Calculated properties

Task: estimate the GGA-PBE result for monoclinic CoNi₃Si₄ (space group Pm).
Answer: volume per atom 12.1 Å³/atom

Task: estimate the GGA-PBEsol result for tetragonal ordered Ta₀.₅Nb₀.₅Al₃ (space group P4/mmm) (-0.5% equibiaxial strain in (001)).
Answer: near-Fermi-level density of states (DOS, window half-width ≈ 0.2 eV) 0.131 states/eV per atom, elastic strain energy 0.910 meV atom⁻¹ and average in-plane normal stress (+ tensile, − compressive) -1.765 GPa